First-principles data

1. MoPdS₆Ti (space group No. 8), free-standing 2D crystal, 3 layers: r²SCAN+rVV10 density of states within about 0.2 eV of the Fermi level 0.196 states/eV per atom
2. CdMgSSe (space group No. 8): PBE+D3(BJ) (remark: doubtful: it includes the strain energy of another functional's geometry) formation energy -0.98 eV per atom
3. TiTaRuCo (space group P4mm), (110) surface, 4.3 Å film: DFT-PBEsol net magnetic moment 0.00 μB per atom
4. Al₃As₂P (space group No. 156), neutral point defect Vac(P), 54-atom cell, from the pure elements: revPBE+D3 (remark: doubtful: it includes the strain energy of another functional's geometry) formation energy 4.43 eV